SevenNet-0 (machine-learned potential) predicts that the neutral manganese self-interstitial (Mnᵢ) in MnSn₄ (space group Fmmm) (supercell of 30 atoms, under manganese-rich conditions) has a formation energy of 0.6 eV. r²SCAN+D3(BJ)-ATM predicts that the neutral indium self-interstitial (Inᵢ) in MgCdIn₄O₈ (space group R3m) (28-atom cell, chemical potentials of the pure elements) has a formation energy of 4.4 eV. MACE-MPA-0 (machine-learned potential) predicts that a neutral vacant selenium site (Va_{Se}) (site 3 of 4) in a sheet of WV₃Se₈ (36-atom cell, chemical potentials of the pure elements) has a formation energy of 2.0 eV. HSE06 predicts that neutral indium on the palladium site (InPd) in Sc₄RhPd₂In (space group R3̄m) (32-atom cell, chemical potentials of the pure elements) (remark: doubtful: it includes the strain energy of another functional's geometry) has a formation energy of 1.3 eV. r²SCAN+SOC gives neutral titanium on the tantalum site (TiTa) in Ba₃Ta₂TiO₉ (space group P3̄m1) (45-atom cell, chemical potentials of the pure elements) a formation energy of -1.5 eV. r²SCAN+SOC predicts that a neutral vacant calcium site (VCa) (14-fold site) in Ca₅Ga₂Al (space group Fmmm) (32-atom cell, chemical potentials of the pure elements) (remark: doubtful: it includes the strain energy of another functional's geometry) has a formation energy of 1.5 eV. r²SCAN gives neutral aluminum on the gallium site (AlGa) (site 3 of 3) in Ga₃Al₂BAs₆ (space group P3m1) (48-atom cell, chemical potentials of the pure elements) a formation energy of -0.3 eV. HSE06 predicts that neutral magnesium on the nickel site (MgNi) in MgNiF₅ (space group C2/c) (28-atom cell, chemical potentials of the pure elements) (remark: not the ground state; doubtful: it includes the strain energy of another functional's geometry) has a formation energy of -2.0 eV. SevenNet-0 (machine-learned potential) gives a neutral vacant scandium site (VSc) in ScAgTe₂ (space group R3m) (28-atom cell, chemical potentials of the pure elements) a formation energy of 3.8 eV. LDA gives neutral iridium on the zinc site (IrZn) (site 3 of 4) in IrCuZn₆ (space group Pmm2) (32-atom cell, chemical potentials of the pure elements) (remark: doubtful: it includes the strain energy of another functional's geometry) a formation energy of 0.1 eV. r²SCAN gives a neutral S vacancy (site 1 of 2) in Cd2SSe (space group P-1) (36-atom cell, from the pure elements) (remark: doubtful) a formation energy of 2.6 eV. SevenNet-0 (machine-learned potential) gives a neutral vacant sulfur site (VS) (next to 2 Cd and 4 Mg) in Mg₂Cd₂S₃Se (space group Cmmm) (32-atom cell, chemical potentials of the pure elements) a formation energy of 3.3 eV. LDA predicts that a neutral vacant zirconium site (VZr) in ZrRhNiIn (space group F4̄3m) (32-atom cell, chemical potentials of the pure elements) (remark: doubtful: it includes the strain energy of another functional's geometry) has a formation energy of 4.0 eV. MACE-MPA-0 (machine-learned potential) gives a neutral vacant magnesium site (VMg) in MgYScAl (space group F4̄3m) (32-atom cell, chemical potentials of the pure elements) a formation energy of 0.9 eV. r²SCAN predicts that neutral zirconium on the aluminum site (ZrAl) in Zr₃CoPtNiAl₃ (space group P3) (27-atom cell, chemical potentials of the pure elements) has a formation energy of 1.7 eV. PBEsol+D3 gives a neutral Na vacancy (16-fold site) in Na2AuSn3 (space group P63/mmc) (24-atom cell, from the pure elements) (remark: doubtful: it includes the strain energy of another functional's geometry) a formation energy of 1.4 eV.